First-principles data

1. Zr$_{2}$Hf$_{3}$CN$_{4}$ (space group R3m, no. 160), neutral vacant Hf site (site 3 of 3), 30-atom supercell: r2SCAN+D3(BJ)-ATM DOS within ~0.4 eV of E$_{F}$ 0.208 states/eV per atom
2. Cu$_{2}$ScSi$_{2}$ (space group I4/mmm, no. 139): LDA DOS within ~0.4 eV of E$_{F}$ 0.252 states/eV per atom
3. TaRuRh2 (space group P4/mmm), neutral H interstitial, 32-atom cell: HSE06 DOS within ~0.4 eV of E$_{F}$ 0.447 states/eV per atom
4. Sn$_{3}$NiPd$_{12}$ (space group P4/mmm, no. 123), neutral N at an interstitial site, 32-atom supercell: r2SCAN+rVV10 DOS within ~0.4 eV of E$_{F}$ 0.631 states/eV per atom
5. ZrSi$_{2}$ (space group C2/c, no. 15), Sb-for-Si substitution (next to 2 Si and 6 Zr), site fraction 1/20: r2SCAN DOS within ~0.4 eV of E$_{F}$ 0.294 states/eV per atom
6. VMg$_{2}$O$_{4}$ (space group Fd$\bar{3}$m, no. 227): HSEsol (remark: doubtful: this method may have relaxed the cell to another structure than the given one) DOS within ~0.4 eV of E$_{F}$ 0.000 states/eV per atom
7. Ti$_{4}$GeC$_{2}$Bi (space group P$\bar{6}$m2, no. 187), neutral Ti antisite on the Bi site, 32-atom supercell: WC DOS within ~0.4 eV of E$_{F}$ 0.623 states/eV per atom
8. CuPdRhTi (space group Pmmm, no. 47): PBEsol DOS within ~0.4 eV of E$_{F}$ 0.397 states/eV per atom
9. CaHf2Ir2 (space group I4/mmm): r2SCAN+SOC DOS within ~0.4 eV of E$_{F}$ 0.561 states/eV per atom
10. Rh$_{2}$Cr$_{2}$VTa$_{7}$ (space group Cm, no. 8): HSE06 DOS within ~0.4 eV of E$_{F}$ 0.433 states/eV per atom, E$_{mix}$ (ref. V$_{4}$CrRh and Ta$_{4}$CrRh, both Cmmm) 29.31 meV/atom
11. Sn$_{7}$ZrPt$_{8}$ (space group P$\bar{6}$m2, no. 187), far configuration: PBEsol DOS within ~0.4 eV of E$_{F}$ 0.424 states/eV per atom, energy change ΔE on forming the pair from isolated defects 0.432 eV
12. SnCdPb$_{2}$Te$_{4}$ (space group P4/mmm, no. 123): PBEsol (remark: doubtful) DOS within ~0.4 eV of E$_{F}$ 0.180 states/eV per atom
13. W$_{3}$NbS$_{3}$Se$_{5}$ (space group Cm, no. 8), neutral vacant W site (site 2 of 3), 24-atom supercell: optB88-vdW (remark: doubtful: the cell, or its vacuum, may be too small for this result) DOS within ~0.4 eV of E$_{F}$ 0.177 states/eV per atom
14. Cu$_{5}$AgCo (space group P1, no. 1), Pd-for-Cu substitution (next to 1 Ag, 1 Co and 10 Cu), site fraction 1/20: PBEsol DOS within ~0.4 eV of E$_{F}$ 0.669 states/eV per atom, total magnetic moment per cell 0.086 μB, largest on-site spin moment 1.596 μB
15. CaPd3Au2 (space group P6/mmm): PBEsol DOS within ~0.4 eV of E$_{F}$ 0.570 states/eV per atom, G$_{H}$ 52.56 GPa, Hill-averaged Young's modulus 139.0 GPa, C$_{11}$ 185.9 GPa, C$_{12}$ 90.37 GPa, C$_{13}$ 89.34 GPa
16. B11 AuTi, Cu-for-Au substitution, site fraction 1/16: r2SCAN DOS within ~0.4 eV of E$_{F}$ 0.535 states/eV per atom
17. ScCu5 (space group F-43m), neutral Cu vacancy (16-fold site), 48-atom cell: HSE06 (remark: doubtful: a label or description may not fit the structure that was computed) DOS within ~0.4 eV of E$_{F}$ 0.408 states/eV per atom
18. In$_{2}$Au$_{4}$Sb (space group P2$_{1}$/m, no. 11), neutral vacant Au site (7-fold site), 28-atom supercell: mBEEF DOS within ~0.4 eV of E$_{F}$ 0.391 states/eV per atom
19. HfSnS2Te2 (space group Cm), As substituting for Te (site 3 of 3), 1 in 12: PBEsol (remark: doubtful: the average over energy may be far from the value at the Fermi level itself, and can even change the other way) DOS within ~0.4 eV of E$_{F}$ 0.309 states/eV per atom
20. BiRh$_{3}$Mg$_{3}$ (space group R$\bar{3}$m, no. 166): HSE06 DOS within ~0.4 eV of E$_{F}$ 0.357 states/eV per atom
21. NbMn2S6, sheet: HSE06 DOS within ~0.4 eV of E$_{F}$ 0.199 states/eV per atom, spin polarization P close to the Fermi level 86.51 %, largest on-site spin moment 3.634 μB
22. Ag5Al (space group C2/m): PBEsol DOS within ~0.4 eV of E$_{F}$ 0.270 states/eV per atom
23. GaV$_{3}$N (space group Cmcm, no. 63): PBEsol DOS within ~0.4 eV of E$_{F}$ 0.789 states/eV per atom
24. SnPdSc (space group P$\bar{6}$2c, no. 190), Cd-for-Pd substitution (10-fold site), site fraction 1/12: r2SCAN+rVV10 (remark: doubtful) DOS within ~0.4 eV of E$_{F}$ 0.329 states/eV per atom